{"compound": "CNNbTi", "space_group": "P4/mmm, no. 123", "system": "(110) facet, 4.3-Å-thick slab", "method": "DFT-PBEsol", "D(E) averaged from about 0.2 eV below to about 0.2 eV above EF [states/eV per atom]": 0.406}
{"compound": "AsBrNaY", "space_group": "R3m, no. 160", "system": "(112̄0) facet, 12.4-Å-thick slab", "method": "HSE06@PBE", "computed direct gap Eg,dir [eV]": 2.375}
{"compound": "AlNbO₈ScTa", "space_group": "Cm, no. 8", "method": "MACE-MPA-0+D3(BJ) (machine-learned potential)", "polycrystalline shear modulus in the Voigt-Reuss-Hill approximation [GPa]": 61.97, "E_VRH [GPa]": 165.4, "highest zone-center phonon frequency of the computed cell [1/cm]": 880.5, "mixing energy relative to Al₂TaNbO₈ and Sc₂TaNbO₈ in the Cm structure [meV atom⁻¹]": 17.50, "Poisson's ratio (Voigt–Reuss–Hill average)": 0.335, "longitudinal sound velocity vl (polycrystalline) [km/s]": 7.035}
{"compound": "Mo6GaAl", "space_group": "Pm-3", "system": "neutral Al-on-Ga antisite, 32-atom cell, from the pure elements", "method": "PET-OMAD-S (machine-learned potential)", "defect formation energy [eV]": -0.2}
{"compound": "Mg₂O₄SnZn", "space_group": "I4mm, no. 107", "method": "DFT-PBE", "computed energy band gap [eV]": 1.6}
{"compound": "HfSTe", "space_group": "P3m1", "system": "sheet, 2 layers", "method": "rVV10", "computed energy band gap [eV]": 0.0}
{"compound": "CoFe", "system": "thin film exposing the (110) face, ~12 Å thick, outermost Fe replaced by Ti", "method": "DFT (LDA)", "computed energy band gap [eV]": 0.0}
{"compound": "ordered Ge₀.₇₅Si₀.₂₅", "space_group": "P6̄m2, no. 187", "system": "antimony atom occupying a silicon lattice site, with 25% antimony", "method": "DFT-r2SCAN", "cell length a [Å]": 3.991, "lattice constant c [Å]": 13.46, "doped-site bond distance d_avg, averaged over the 4 nearest neighbours [Å]": 2.697, "per-atom volume change ΔV/V0 [%]": 5.457}
{"compound": "Ba₂NbO₆Ti", "space_group": "P4/mmm, no. 123", "system": "neutral antisite titanium on the barium sublattice, 30-atom simulation cell", "method": "DFT-PBEsol", "D(E) averaged from about 0.4 eV below to about 0.4 eV above EF [states/eV per atom]": 0.306}
{"compound": "Cd₄Hg₄SeTe₇", "space_group": "P3m1, no. 156", "method": "MACE-MPA-0 (machine-learned potential)", "atomic volume [Å^3/atom]": 36}
{"compound": "ordered Ge₀.₅Sn₀.₅O₂", "space_group": "Cmmm, no. 65", "system": "antimony atom occupying a germanium lattice site, 1/4 substitution", "method": "DFT-PBE", "substitutional energy [eV]": 1.2}
{"compound": "WReSe4", "space_group": "Cm", "system": "sheet, 2 layers", "method": "optB88-vdW", "D(E) averaged from about 0.2 eV below to about 0.2 eV above EF [states/eV per atom]": 0.450}
{"compound": "HfO₈Si₂Zr", "space_group": "I4̄m2, no. 119", "method": "DFT-r2SCAN", "mixing energy relative to ZrSiO₄ and HfSiO₄ in the I41/amd structure [meV atom⁻¹]": 0.294}
{"compound": "Ga₂InScSe₆", "space_group": "P3̄m1, no. 164", "system": "arsenic atom occupying a selenium lattice site (next to 3 Ga), 1/18 substitution", "method": "DFT-r2SCAN", "D(E) averaged from about 0.4 eV below to about 0.4 eV above EF [states/eV per atom]": 0.260}
{"compound": "CsK3Br4", "space_group": "Im-3m", "system": "Te substituting for Br, 1 in 16", "method": "DFT (LDA)", "remark": "doubtful: it includes the strain energy of another functional's geometry", "substitutional energy [eV]": 3.7}
{"compound": "ZrNCl", "space_group": "R-3m", "system": "sheet, 2 layers", "method": "rev-vdW-DF2", "cleaving energy [J/m²]": 0.2}